formula & symmetry & theory & result & experimental value \\
\hline
monoclinic yttrium carbide (Y₃C) & C2/m, #12 & r2SCAN+rVV10 & density ρ 4.49 g/cm³; energy above the convex hull of competing phases 54 meV/atom; E_coh 5.45 eV per atom; electronic DOS g(EF) 0.75 per eV per atom & - \\
hexagonal potassium cadmium telluride (K₆CdTe₄) & P6₃mc, #186 & r²SCAN & density ρ 3.19 g/cm³; energy above the convex hull of competing phases -24 meV/atom; E_coh 2.56 eV per atom & - \\
tetragonal strontium zinc tantalum oxide (Sr₃ZnTa₂O₉) & P4/mmm, #123 & r²SCAN & density ρ 6.94 g/cm³; energy above the convex hull of competing phases 62 meV/atom; E_coh 6.26 eV per atom; electronic DOS g(EF) 0.05 per eV per atom & - \\
hexagonal yttrium rhodium silicide (Y₂Rh₃Si) & P6₃/mmc, #194 & r2SCAN+rVV10 & density ρ 8.36 g/cm³; energy above the convex hull of competing phases 36 meV/atom; E_coh 6.14 eV per atom; electronic DOS g(EF) 0.60 per eV per atom & - \\
rhombohedral KZn₂(BO₃)Cl₂ & R32, #155 & r²SCAN & density ρ 2.67 g/cm³; energy above the convex hull of competing phases -13 meV/atom; E_coh 4.39 eV per atom & - \\
tetragonal calcium nickel nitride (CaNiN) & P4/mmm, #123 & r2SCAN+rVV10 & density ρ 4.26 g/cm³; E_coh 4.73 eV per atom & - \\
famatinite Cu₃SbS₄ & I4̄2m, #121 & r²SCAN & density ρ 4.72 g/cm³; E_coh 3.57 eV per atom & density 4.635 g/cm³ (famatinite, 300 K) \\
monoclinic bismuth gallium oxide (BiGaO₃) & Cm, #8 & r²SCAN & density ρ 8.33 g/cm³; energy above the convex hull of competing phases 28 meV/atom; E_coh 4.40 eV per atom & - \\
monoclinic potassium gallium tin oxide (KGaSnO₄) & P2₁/m, #11 & r²SCAN & density ρ 4.68 g/cm³; energy above the convex hull of competing phases 22 meV/atom; E_coh 4.56 eV per atom & - \\
monoclinic RbCu₃Br₂Cl₂ & C2, #5 & r²SCAN & density ρ 3.97 g/cm³; energy above the convex hull of competing phases 29 meV/atom; E_coh 3.09 eV per atom & - \\
Sr5Sn3 & I4/mcm & r²SCAN & density ρ 4.33 g/cm³; energy above the convex hull of competing phases 4 meV/atom; E_coh 3.10 eV per atom; electronic DOS g(EF) 0.17 per eV per atom & - \\
trigonal ordered In₀.₂₅Ga₀.₇₅Se₀.₂₅S₀.₇₅ & P3m1, #156 & rev-vdW-DF2 & density ρ 4.34 g/cm³; energy above the convex hull of competing phases 35 meV/atom & - \\
cubic lithium nickel aluminum silicide (LiNiAlSi) & F4̄3m, #216 & r²SCAN & density ρ 4.28 g/cm³; energy above the convex hull of competing phases 107 meV/atom; E_coh 3.99 eV per atom; electronic DOS g(EF) 0.19 per eV per atom & - \\
hexagonal KPt intermetallic & P6₃/mmc, #194 & r2SCAN+rVV10 & density ρ 6.44 g/cm³; energy above the convex hull of competing phases 246 meV/atom; E_coh 3.49 eV per atom; electronic DOS g(EF) 0.46 per eV per atom & - \\
trigonal Cd₃W₄Se₈Br₆ & P312, #149 & r2SCAN+rVV10 & density ρ 6.94 g/cm³; energy above the convex hull of competing phases 22 meV/atom; E_coh 4.02 eV per atom & - \\
orthorhombic ErGa₄ intermetallic & Imma, #74 & r²SCAN & density ρ 8.13 g/cm³; energy above the convex hull of competing phases 28 meV/atom; electronic DOS g(EF) 0.31 per eV per atom & - \\
trigonal hafnium titanium carbide (Hf₅Ti₂C) & P3̄m1, #164 & r²SCAN & density ρ 11.00 g/cm³; energy above the convex hull of competing phases 43 meV/atom; E_coh 6.35 eV per atom; electronic DOS g(EF) 0.76 per eV per atom & - \\
trigonal sodium cobalt beryllium hydride (NaCoBeH₆) & P3m1, #156 & PBEsol & density ρ 1.81 g/cm³ & - \\
Ti2TaAgCd & I4mm & r²SCAN & density ρ 9.27 g/cm³; energy above the convex hull of competing phases 31 meV/atom; E_coh 4.28 eV per atom; electronic DOS g(EF) 0.83 per eV per atom & - \\
tetragonal copper germanide (Cu₂Ge) & P4/nmm, #129 & PBEsol & density ρ 8.28 g/cm³; electronic DOS g(EF) 0.34 per eV per atom & - \\
Sn5P3F2 & R-3m & r²SCAN & density ρ 5.35 g/cm³; energy above the convex hull of competing phases 128 meV/atom; E_coh 3.43 eV per atom; electronic DOS g(EF) 0.24 per eV per atom & - \\
trigonal SbAsP & P3̄m1, #164 & r²SCAN & density ρ 4.82 g/cm³; energy above the convex hull of competing phases 93 meV/atom; E_coh 2.84 eV per atom; electronic DOS g(EF) 0.15 per eV per atom & - \\
orthorhombic sodium lanthanum germanide (NaLaGe) & Pnma, #62 & r²SCAN & density ρ 4.77 g/cm³; energy above the convex hull of competing phases 86 meV/atom; E_coh 3.54 eV per atom; electronic DOS g(EF) 0.03 per eV per atom & - \\
tetragonal zinc indium tin nitride (ZnIn₂SnN₄) & I4̄, #82 & r²SCAN & density ρ 6.72 g/cm³; energy above the convex hull of competing phases 16 meV/atom; E_coh 3.66 eV per atom & - \\
LaThP2 & R-3m & PBEsol & density ρ 7.06 g/cm³; electronic DOS g(EF) 0.40 per eV per atom & - \\
CsKO & P21/c & r²SCAN & density ρ 3.74 g/cm³; energy above the convex hull of competing phases 50 meV/atom; E_coh 2.55 eV per atom & - \\
cubic calcium palladium carbide (CaPd₃C) & Pm3̄m, #221 & r²SCAN & density ρ 8.06 g/cm³; energy above the convex hull of competing phases 255 meV/atom; E_coh 4.60 eV per atom; electronic DOS g(EF) 0.75 per eV per atom & - \\
rhombohedral strontium nickel silicide (Sr₂Ni₅Si₃) & R3̄m, #166 & r2SCAN+rVV10 & density ρ 5.54 g/cm³; energy above the convex hull of competing phases 23 meV/atom; E_coh 4.81 eV per atom; electronic DOS g(EF) 0.50 per eV per atom & - \\
cubic zirconium tin hydride (Zr₃SnH) & Pm3̄m, #221 & PBE & density ρ 7.23 g/cm³; energy above the convex hull of competing phases 21 meV/atom; E_coh 5.26 eV per atom; electronic DOS g(EF) 1.34 per eV per atom & - \\
tetragonal yttrium nickel phosphide (YNi₄P₂) & P4₂/mnm, #136 & r2SCAN+rVV10 & density ρ 7.25 g/cm³; E_coh 5.31 eV per atom; electronic DOS g(EF) 0.71 per eV per atom & - \\
orthorhombic ordered W₀.₅Mo₀.₅B & Amm2, #38 & r²SCAN & density ρ 12.13 g/cm³; E_coh 6.94 eV per atom; electronic DOS g(EF) 0.404 per eV per atom & - \\
cubic rubidium palladium hydride (Rb₂PdH₆) & Fm3̄m, #225 & r²SCAN & density ρ 3.04 g/cm³; energy above the convex hull of competing phases -18 meV/atom; E_coh 2.46 eV per atom & - \\